## initially bare wurtzite ZnO(10-10) after replacing 1.5 O per nm² by 2 Br apiece, simulation cell with a 1.34 nm² cross-section parallel to the surface
r2SCAN+rVV10 results
remark: a rebuilt layer, which a real surface needn't reach; from a provisional projection
mean Br-Zn ICOHP for added bromine bonded to 3 Zn: -1.28 eV
mean Br-Zn bond order (ICOBI) for added Br bonded to 3 Zn: 0.21